Simulation summary

## Zn<sub>6</sub>SSe<sub>2</sub>Te<sub>3</sub> in Pm, #6, (001) in-plane biaxial strain of +3%
Stillinger-Weber (force field) results
E<sub>strain</sub>: 18.78 meV per atom
average in-plane stress (tensile positive): 3.761 GPa

## CaAt2 in P-3m1, +3% biaxial strain in the (0001) plane, other dimensions held
PET-MAD-S 1.6+D3(BJ) (machine-learned potential) results
E<sub>strain</sub>: 6.860 meV per atom
average in-plane stress (tensile positive): 0.802 GPa

## Mo<sub>2</sub>VSi<sub>2</sub> in P4/mbm, #127, (001) in-plane biaxial strain of +1.2%
PET-MAD-S 1.6 (machine-learned potential) results
E<sub>strain</sub>: 3.747 meV per atom
average in-plane stress (tensile positive): 3.456 GPa

## Sc<sub>2</sub>Ni<sub>4</sub>AlSi<sub>3</sub> in P-4m2, #115, under +1.12% shear between [110] and [001]
PET-MAD-S 1.6 (machine-learned potential) results
E<sub>strain</sub>: 0.322 meV per atom
shearing stress (τ): 0.727 GPa

## Sr<sub>2</sub>LaFe<sub>3</sub>O<sub>9</sub> in P-3m1, #164, (0001) in-plane biaxial strain of +1%
SevenNet-l3i5 (machine-learned potential) results
E<sub>strain</sub>: 1.732 meV per atom
average in-plane stress (tensile positive): 2.252 GPa

## GeSe<sub>2</sub> (germanium(IV) selenide) in I-42d, #122, (110) in-plane biaxial strain of -0.5%
DFT (LDA) results
remark: doubtful: it relaxed to a cell whose proportions differ from the given one's by over 8%
E<sub>strain</sub>: 0.203 meV per atom
average in-plane stress (tensile positive): -0.259 GPa

## Ba<sub>2</sub>Bi<sub>2</sub>O<sub>7</sub> in C2/m, #12, (010) in-plane biaxial strain of -2.4%
DFT (r2SCAN) results
E<sub>strain</sub>: 4.480 meV per atom
average in-plane stress (tensile positive): -1.262 GPa

## ZrNbCAs in P-3m1, #164, (10-10) in-plane biaxial strain of +1.2%
PET-OMAD-S (machine-learned potential) results
E<sub>strain</sub>: 4.663 meV per atom
average in-plane stress (tensile positive): 4.056 GPa

## Nb<sub>5</sub>B<sub>6</sub> in Cmmm, #65, (001) in-plane biaxial strain of +0.5%
MACE-MPA-0 (machine-learned potential) results
E<sub>strain</sub>: 1.035 meV per atom
average in-plane stress (tensile positive): 3.017 GPa

## Hf11Ru in Immm, -3.6% biaxial strain in the (010) plane, other dimensions held
DFT (r2SCAN) results
remark: doubtful
E<sub>strain</sub>: 46.66 meV per atom

## Zr<sub>2</sub>Ir<sub>3</sub>CuSi<sub>4</sub> in P-4m2, #115, (001) in-plane biaxial strain of +3%
DFT-PBEsol results
remark: doubtful
E<sub>strain</sub>: 10.52 meV per atom

## ScCoTiSi<sub>2</sub> in C2/m, #12, +3% (100) biaxial strain, out-of-plane dimension fixed
PET-OMat-S (machine-learned potential) results
E<sub>strain</sub>: 25.33 meV per atom
average in-plane stress (tensile positive): 8.417 GPa

## double perovskite Ba2FeMoO6 in Fm-3m, -1.6% biaxial strain in the (110) plane
MACE-MPA-0 (machine-learned potential) results
E<sub>strain</sub>: 5.238 meV per atom
average in-plane stress (tensile positive): -3.893 GPa

## FePtNi4 in Cmmm, +4.5% biaxial strain in the (100) plane, other dimensions held
DFT (r2SCAN) results
remark: doubtful
E<sub>strain</sub>: 58.71 meV per atom

## InGa3P2Sb2 in Cmm2, +3% uniaxial strain along [100]
DFT-PBEsol results
E<sub>strain</sub>: 5.356 meV per atom
uniaxial stress (tension positive): 2.054 GPa

## GeSnSTe in R3m, +1.8% shear strain between [11-20] and [0001]
DFT (r2SCAN) results
E<sub>strain</sub>: 0.739 meV per atom
shearing stress (τ): 0.478 GPa

## Pb<sub>2</sub>FeTaO<sub>6</sub> (lead ferrotantalate) in P4/mmm, #123, (110) in-plane biaxial strain of -1.2%
SevenNet-0 (machine-learned potential) results
remark: not the ground state
E<sub>strain</sub>: 2.920 meV per atom
average in-plane stress (tensile positive): -2.988 GPa

## SiSn in F-43m, -0.75% biaxial strain in the (111) plane
PET-OMat-S (machine-learned potential) results
E<sub>strain</sub>: 1.192 meV per atom
average in-plane stress (tensile positive): -0.943 GPa

## Ti<sub>3</sub>MoAl<sub>2</sub> in P-3m1, #164, [0001] axis strained uniaxially by +0.75%
EAM (force field) results
E<sub>strain</sub>: 0.436 meV per atom
uniaxial stress (tension positive): 1.064 GPa

## SnGe<sub>3</sub>Pb<sub>6</sub> in I-4m2, #119, (001) in-plane biaxial strain of +1.5%
PET-MAD-S 1.6 (machine-learned potential) results
E<sub>strain</sub>: 2.594 meV per atom
average in-plane stress (tensile positive): 0.769 GPa

## L10 CoPt in P4/mmm, -0.5% uniaxial strain along [001]
EAM (force field) results
E<sub>strain</sub>: 0.085 meV per atom
uniaxial stress (tension positive): -0.417 GPa

## Zr<sub>3</sub>Se<sub>2</sub>Te<sub>4</sub> in P-3m1, #164, (0001) in-plane biaxial strain of -2.25%
r2SCAN+rVV10 results
remark: doubtful
E<sub>strain</sub>: 9.047 meV per atom

## V<sub>3</sub>FeAl<sub>2</sub>C<sub>2</sub> in P3m1, #156, (0001) in-plane biaxial strain of -1%
PET-OMat-S (machine-learned potential) results
E<sub>strain</sub>: 2.431 meV per atom
average in-plane stress (tensile positive): -3.410 GPa

## La<sub>2</sub>CuIrAs<sub>2</sub>O<sub>2</sub> in P-4m2, #115, (001) in-plane biaxial strain of -3%
MACE-MPA-0 (machine-learned potential) results
E<sub>strain</sub>: 13.06 meV per atom
average in-plane stress (tensile positive): -3.750 GPa